Calculated properties

We ran r2SCAN meta-GGA on Rh$_{2}$Sn (space group Pnma) and found that its mean Bader charge (Rh) is -0.42 e and its mean Bader charge (Sn) is 0.85 e.
When Np$_{2}$H$_{2}$TeS (space group P$\bar{3}$m1) is calculated with HSE06 hybrid DFT, the calculated band gap is 1.4 eV.
We ran r2SCAN meta-GGA on Li$_{6}$Po$_{2}$Se (space group I4/mmm) and found that its field gradient Vzz (Po) is 10.3 ×10²¹ V/m², its field gradient's asymmetry (Po) is 0.00, its field gradient Vzz (Se) is -4.61 ×10²¹ V/m² and its field gradient's asymmetry (Se) is 0.00.
When BaP$_{4}$O$_{11}$ (space group P2$_{1}$/c) is calculated with r2SCAN shifted to the HSE06 gap, the refractive index at 589 nm (along c) is 1.47, the refractive index at 589 nm (along b) is 1.49 and the refractive index at 589 nm (perpendicular to the bc plane) is 1.51.